{"formula": "Co", "sg": "Fm-3m", "case": "He trapped at a vacancy, ferromagnetic, He next to 12 Co", "xc": "RPBE", "remark": "not checked against measurements", "ZPE-uncorrected E_bind(He_i–vacancy) with attraction taken as positive [eV]": 2.46, "E_bind(He_i–vacancy) incl. ZPE (attraction positive) [eV]": 2.47}
{"formula": "W", "sg": "Pm-3n", "case": "He trapped at a vacancy, the lowest of the inequivalent W sites, He next to 14 W", "xc": "RPBE on rescaled r2SCAN geometries", "remark": "not checked against measurements", "ZPE-uncorrected E_bind(He_i–vacancy) with attraction taken as positive [eV]": 3.93, "He–vacancy binding energy (relative to interstitial He, positive for attraction, with r2SCAN ZPE correction) [eV]": 3.94}